Computed values

Task: estimate the rMS-RPBEl result for tetragonal Ti₅SbP₂ (I4/mcm, no. 140) (remark: doubtful: it includes the strain energy of another functional's geometry).
Answer: formation energy -1.0 eV/atom

Task: estimate the r2SCAN result for neutral Ag on the Au site (site 3 of 4) in tetragonal Au₉Ag₂Sn (P4/mmm, no. 123) (supercell of 24 atoms).
Answer: density of states N(E) averaged over approximately EF ± 0.4 eV 0.319 states/eV per atom

Task: estimate the HSE06 result for K incorporated on the Cs sublattice in tetragonal Cs₂PdHgCl₆ (I4/mmm, no. 139) (1/6 substitution).
Answer: calculated widest band gap in the vicinity of the Fermi level 2.369 eV and calculated energy gap between occupied and unoccupied states 2.369 eV

Q: What does r²SCAN+D3(BJ)-ATM give for orthorhombic Sc₃P₂ (010) (Pnma, no. 62) (3.7 Å thick film)?
A: The WF is 3.3 eV.